DFT results

According to hybrid DFT (HSE06), a Si atom (bonded to 4 O at 1.59 to 1.63 Å; 5.7 Å into the amorphous SiO2 from the interface) in a stack of SiO2 on Ge(001) (remark: one small model of the interface) has an IAO partial charge on Si in the ground state of 1.82 e.

At the transition-state theory on ωB97M-V//PBE0-D3(BJ) level, the gas-phase reaction Hf(iBu)4 → HfH(iBu)3 + Me2C=CH2 (remark: not checked against measurements; the saddle lies below the separated products) shows a log10 of the high-pressure-limit unimolecular rate constant k∞ in s⁻¹ at 200 °C of 1.7, a log10 of the high-pressure-limit unimolecular rate constant k∞ in s⁻¹ at 300 °C of 3.7 and a log10 of the high-pressure-limit unimolecular rate constant k∞ in s⁻¹ at 400 °C of 5.1.

According to RPBE//rev-vdW-DF2, cyclo[CH2CHCHCH2CHCHCHCH](ads) + O(ads) → cyclo[CH2CHCHCHCHCHCHCH](ads) + OH(ads) on Cu(111) has an activation energy Ea (reference: reactants adsorbed separately) of 0.21 eV.

At the DFT (r2SCAN) level, Cl-for-Al substitution at the Σ5 (210)[001] symmetric tilt grain boundary in RuAl of CsCl type (substituting on the most compressed Al site, one solute atom per 1.19 nm²) (remark: not checked against measurements) shows an energy of the segregated solute minus that of the solute on a substitutional site in bulk RuAl of -0.70 eV.

At the RPBE level, Ir/Ir(111), single adatom at an A-type step with alternating Ir and Ge edge atoms (remark: the same calculation in r2SCAN+rVV10 missed its lab check on metal adatoms; the adatom is metastable, as it's lower once it enters or rearranges the surface; the added element's arrangement is assumed) shows an E_ads at the step foot (vs. free atom, negative = bound) of -5.910 eV.

According to r²SCAN+rVV10, an O atom (in C8H10O2Ru; bonded to C, and to 2 Mo of the surface; one of 2 alike) of the adsorbed product of the step Ru(dmbd)(CO)3 → Ru(dmbd)(CO)2* + CO* (dmbd = 2,3-dimethylbutadiene) on bare Mo(110) surface (coverage 0.89 per nm²) (remark: the product may have lower forms) has an interatomic distance between bonded O and C atoms of 1.34 Å, a min. O-Mo bond length (to surface) of 2.17 Å, a maximum bond length r_max(O–Mo_surf) of 2.32 Å and a z − z(top heavy atom of the adsorbate-free surface) of 1.8 Å.

At the LAK on r²SCAN geometries level, InGaZnO4 (R3m) with W on 25% of the Ga sites (3.1×10²¹ cm⁻³) (crystal with Ga and Zn in separate layers, periodic array of neutral dopants, at the undoped r2SCAN lattice, site symmetry m, no spin-orbit coupling) (remark: not checked against measurements; another form is close in energy, and other methods may prefer it; its carriers are neither clearly free nor bound) shows a mean energy of the second-lowest majority-spin W d level in the conduction band (above the valence band edge) of 3.08 eV, a bottom of the second-lowest majority-spin W d level in the conduction band (above the valence band edge) of 2.93 eV, a top of the second-lowest majority-spin W d level in the conduction band (above the valence band edge) of 3.15 eV, a filling of the second-lowest majority-spin W d level in the conduction band of 87 % and a share on W of the second-lowest majority-spin W d level in the conduction band of 71 %.

According to ωB97M-V//r²SCAN+rVV10, the reaction O-HfCl3* + H2O → O-HfCl2(OH)* + HCl (co-reactant's ligand exchange; following O-H* + HfCl4 → O-HfCl3* + HCl; the grafted Hf is bonded to one O and two OH of the surface) on hydroxylated hexagonal La2O3(0001), with 10.0 OH per nm² (1.20 nm² cell) (remark: r2SCAN+rVV10 missed its lab check on barriers; a higher saddle may lie on the way; a lower path may exist; the barrier may be largely the molecule's release from another site) has a forward reaction barrier from the adsorbed state of 1.81 eV, an apparent barrier referenced to separated reactants of 0.92 eV and an Ea,rev (from an intermediate) of 1.42 eV.

At the r²SCAN on HSE06 geometries level, Al substituting for Sn (AlSn) in rutile SnO2 in P4_2/mnm (charge 0, spin 1/2, about C2v symmetry, nucleus: Al with 6 O at 1.85 to 2.12 Å, part of the defect, 2.12 Å from the atom with the most spin) shows a ²⁷Al quadrupolar coupling constant of -2.82 MHz and a local spin population from Voronoi analysis of -0.009 electrons.

At the hybrid DFT (HSE06) level, Ru on Ta's site in Ta3N5 in Cmcm (on the 8f site with 6 N neighbours at a mean 2.09 Å) shows a nearest-neighbour Ru–N distance, charge state +3 of 1.94 Å, a Ru dopant offset from the lattice site at q = +3 of 0.13 Å, a nearest-neighbour Ru–N distance, charge state 0 of 1.92 Å, a Ru dopant offset from the lattice site at q = 0 of 0.04 Å, a nearest-neighbour Ru–N distance, charge state -1 of 1.99 Å and a Ru dopant offset from the lattice site at q = -1 of 0.07 Å.

At the r²SCAN+rVV10 level, h-BN-like Al0.83Sc0.17N with 12.5% Lu substitution on the cation sublattice, layers constrained to be planar (stress-free, one quasi-random Al34Sc8Lu6N48 cell) shows a volume per cation of 22.05 Å^3 and a c-to-a ratio of 1.258.

At the rev-vdW-DF2 level, the loss of the N(CH3)2 ligand from Al(N(CH3)2)(C2H5)2* to form Al(C2H5)2* and N(CH3)2* on the Al-terminated (110) surface of Al3Ta shows a TS Al···N distance (bond cleavage) of 2.96 Å, an imaginary frequency of the transition state (magnitude, rigid slab) of 176 1/cm, a Bader charge on the adsorbate in the transition state (net) of -1.14 e and a zero-point energy contribution to the forward activation barrier of -0.05 eV.

At the r²SCAN+rVV10 level, Nb substituting for In (NbIn) in InP shows a Bader charge of the Nb atom in charge state +2 of 1.61 e, a Bader charge of the Nb atom in charge state +1 of 1.50 e and a Bader charge of the Nb atom in charge state 0 of 1.36 e.

According to DFT (r2SCAN), C substituting for Si next to a missing Si atom (CSi–VSi) in alpha-quartz SiO2 (charge -4, C1 symmetry, local vibrational mode: the 2nd highest of 2) (remark: its lab check passed, but had no case like this; the structure may be metastable in r2SCAN; may lie within the host's longitudinal optical band) has a harmonic vibrational frequency of 1272 1/cm, a harmonic wavenumber ν̃ with the defect's carbon-12 atom replaced by carbon-13 of 1250 1/cm and a harmonic frequency ω with an O atom 1.33 Å away from the defect's C labeled as ¹⁸O instead of ¹⁶O of 1260 1/cm.

At the ωB97X-D3(BJ) level, gaseous (CH2SiH3)2 (name: 1,4-disilabutane) shows a Si–H bond length of 1.489 Å, a C–Si bond length of 1.875 Å, a C–H bond length of 1.104 Å and a C-C internuclear distance of 1.541 Å.

At the ωB97M-V//ωB97X-D3(BJ) level, gas-phase ligand exchange between SiHCl3 and AlI3 to form SiCl3I and AlHI2 (remark: not checked against measurements) shows an enthalpy change of the reaction at 298 K of 69.3 kJ mol⁻¹, a Gibbs free energy change for the reaction at 100 °C and 1 bar of 66.0 kJ mol⁻¹, a Gibbs free energy change for the reaction at 200 °C and 1 bar of 64.7 kJ mol⁻¹, a Gibbs free energy change for the reaction at 300 °C and 1 bar of 63.3 kJ mol⁻¹ and a Gibbs free energy change for the reaction at 400 °C and 1 bar of 61.8 kJ mol⁻¹.

At the DFT (r2SCAN) level, Si substituting for Ti at the metastable form of the coincidence interface of C54 TiSi2(001) with N-terminated wurtzite AlN(000-1) (most stable site, one antisite atom per 0.79 nm², matched at 4:9 surface cells, rotated by 0.1°, AlN strained by 2.5% and 1.9%, with a the shortest axis and c the longest) (remark: an idealized interface, with no sites tried inside the AlN; the clean interface may be only metastable) shows a distance from the Si antisite atom to the nearest N atom of 1.83 Å, a minimum Si-Si interatomic distance measured from the antisite atom of 2.44 Å, a distance from the Si antisite atom to the nearest Ti atom of 2.46 Å, a Bader atomic charge, Si antisite atom of 0.37 e and an atomic volume of the Si antisite from Voronoi tessellation of 15.2 Å^3.

At the hybrid DFT (HSE06) level, a missing Ga atom (VGa) in GaN (net spin 0 μB at charge +1 and 1 μB at charge 0, in a metastable form at charge 0) (remark: the spin is unsure; may be a broken-symmetry spin state) shows a trap level Et − Ev (+/0) of 0.78 eV and a trap depth Ec − Et (+/0) of 2.43 eV.

At the ωB97X-D3(BJ) level, gaseous CoH(CO)3 (name: tricarbonylhydridocobalt) shows a Hirshfeld charge on Co of -0.05 e, a Hirshfeld charge on H of -0.05 e and a Hirshfeld charge on each CO ligand of 0.02 e.

At the a collision-limit estimate on PBE0-D3(BJ) level, the gas-phase reaction ScCl2(OSiMe3) → ScCl2 + OSiMe3 (remark: not checked against measurements) shows a log10(k∞,max/s⁻¹) at 200 °C of -41.2, a log10(k∞,max/s⁻¹) at 300 °C of -30.7 and a log10(k∞,max/s⁻¹) at 400 °C of -23.3.

According to r²SCAN+rVV10, Ga-doped polar orthorhombic ZrO2 (Pca2₁) with Ga on 12.5% of cation sites and charge-compensating vacancies on 3.12% of O sites ((001) film at 0% biaxial strain, one quasi-random Zr28Ga4O62 cell) (remark: the polar phase is strongly distorted) has an effective coordination of Ga atoms of 5.1, a mean Ga bond length of 1.956 Å, an effective coordination of Zr atoms of 6.3, a mean Zr bond length of 2.129 Å, an effective coordination of O atoms of 3.2 and a mean O bond length of 2.105 Å.

At the LC-ωPBE-D3(BJ)/SMD//B3LYP-D4 with no outer waters level, the aqueous conversion of [Pb(NH2OH)2(H2O)3]²⁺ (roughly square pyramidal, singlet, ligand bound by 1 O on N and 1 amine N, protonated at O on N and amine N) to [Pb(NH2OH)2(H2O)2]²⁺ (seesaw, singlet, ligand bound by 1 O on N and 1 amine N, protonated at O on N and amine N) (balanced by liquid water; ligand, in any protonation state: hydroxylamine) (remark: not checked against measurements) shows a standard Gibbs free energy change at 25 °C of -4.8 kJ mol⁻¹.

At the r²SCAN on HSE06 geometries level, C substituting for Si next to a missing Si atom (CSi–VSi) in zinc-blende Si0.5Ge0.5 in F-43m (an ordered alloy, charge +1, spin 1/2, about Cs symmetry, nucleus: Si with 4 Ge at 2.40 to 2.42 Å, 6.33 Å from the atom with the most spin) (remark: sensitive to the k-mesh; the isotropic part lacks core polarization) shows an isotropic hyperfine constant a(²⁹Si) of -7.90 MHz and a b(²⁹Si) (A∥ = a + 2b) of -3.97 MHz.

At the ωB97X-D3(BJ) level, gaseous SbO2F (name: fluorodioxoantimony) shows an energy of zero-point vibrations of 0.192 eV.